DFT results

When a surface N atom (bonded to 2 H and Si, and to Zr of the adsorbate; donating an H bond to N; level with the adsorbate-free surface's top heavy atom; one of 3 alike) beside the adsorbed product of the step N-H* + ZrCl4 → N-ZrCl3* + HCl on β-Si3N4(0001) surface with 6.0 NH2 and 6.0 NH groups per nm² (coverage 0.67 × 10¹⁴ cm⁻²) is calculated with PBEsol ΔSCF on r2SCAN+rVV10 geometries (remark: its lab check passed, but had no case like this; the product may have lower forms), the N 1s binding energy (referenced to the vacuum level of the adsorbate-free surface, calibrated to one measured line) is 402.17 eV and the XPS chemical shift of N 1s from the substrate component is 1.62 eV. We ran r2SCAN ΔSCF on r2SCAN+rVV10 geometries on an N atom (in C4H12NSi; bonded to 2 C and Si; accepting an H bond from O) of the adsorbed product of the step O-H* + SiMe2(NMe2)2 → O-SiMe2(NMe2)* + HNMe2 on a-SiO2 with OH coverage of 4.1 nm⁻² (coverage 0.69 × 10¹⁴ cm⁻²) (remark: its lab check passed, but had no case like this; one small patch, and a learned potential made the glass; the surface is metastable, as it has a lower form; the product may have lower forms) and found that its N 1s binding energy (referenced to the vacuum level of the adsorbate-free surface, calibrated to one measured line) is 404.63 eV. We ran r2SCAN ΔSCF on r2SCAN+rVV10 geometries on an N atom (in C6H18N3Zr; bonded to 2 C and Zr) of the adsorbed product of the step O-H* + Zr(NMe2)4 → O-Zr(NMe2)3* + HNMe2 on hydroxylated monoclinic ZrO2(-111), with 4.5 bridging OH per nm² (coverage 0.75 per nm²) (remark: its lab check passed, but had no case like this; the product may have lower forms) and found that its N 1s binding energy (referenced to the vacuum level of the adsorbate-free surface, calibrated to one measured line) is 402.27 eV. When an N atom (in C9H24HfN3; bonded to 2 C and Hf, and to Al of the surface; one of 2 alike) of the adsorbed product of the step Hf(NEtMe)4 → Hf(NEtMe)3* + NEtMe* on pristine α-Al2O3(0001) (coverage 0.73 × 10¹⁴ cm⁻²) is calculated with PBEsol ΔSCF on r2SCAN+rVV10 geometries (remark: its lab check passed, but had no case like this; the product may have lower forms), the N 1s binding energy (referenced to the vacuum level of the adsorbate-free surface, calibrated to one measured line) is 403.70 eV. When an N atom (in C6H18HfN3; bonded to 2 C and Hf; one of 2 alike) of the adsorbed product of the step Hf(NMe2)4 → Hf(NMe2)3* + NMe2* on bare InP(110) (coverage 0.68 per nm²) is calculated with r2SCAN ΔSCF on r2SCAN+rVV10 geometries (remark: its lab check passed, but had no case like this; the product may have lower forms), the N 1s binding energy (referenced to the vacuum level of the adsorbate-free surface, calibrated to one measured line) is 403.24 eV. When an N atom (in C6H18HfN3; bonded to 2 C and Hf; accepting an H bond from N; one of 3 alike) of the adsorbed product of the step N-H* + Hf(NMe2)4 → N-Hf(NMe2)3* + HNMe2 on TiN(111), with a full layer of NH in the places of the next N (coverage 1.08 per nm²) is calculated with r2SCAN ΔSCF on r2SCAN+rVV10 geometries (remark: its lab check passed, but had no case like this; an idealized termination; the product may have lower forms; the hole is probably overscreened in this small cell), the E_B(N 1s) (E_F = 0, calibrated to one experimental line) is 398.00 eV, the XPS chemical shift of N 1s from the substrate component is 0.78 eV and the relaxation contribution to the N 1s chemical shift with respect to the substrate peak is 1.71 eV. When a surface N atom (bonded to 3 Al, and to In of the adsorbate; level with the adsorbate-free surface's top heavy atom; one of 2 alike) beside reacted InMe3 (split into CH3In (on N) and 2 × CH3 (on Al)) on bare (10-10) face of AlN (coverage 1.08 × 10¹⁴ cm⁻²) is calculated with r2SCAN ΔSCF on r2SCAN+rVV10 geometries (remark: its lab check passed, but had no case like this; other products may be lower), the N 1s binding energy (referenced to the vacuum level of the adsorbate-free surface, calibrated to one measured line) is 400.89 eV, the XPS chemical shift of N 1s from the substrate component is -0.22 eV, the initial-state contribution to the substrate-referenced nitrogen 1s binding-energy shift is -0.02 eV and the relaxation contribution to the N 1s chemical shift with respect to the substrate peak is -0.20 eV. We ran RPBE ΔSCF on r2SCAN+rVV10 geometries on an N atom (in C4H12NSi; bonded to 2 C and Si, and to Mo of the surface) of reacted SiMe3(NMe2) (split into C4H12NSi (on Mo) and CH3 (on Mo)) on adsorbate-free Mo (110) facet (coverage 0.89 × 10¹⁴ cm⁻²) (remark: its lab check passed, but had no case like this; other products may be lower) and found that its E_B(N 1s) (E_F = 0, calibrated to one experimental line) is 399.15 eV.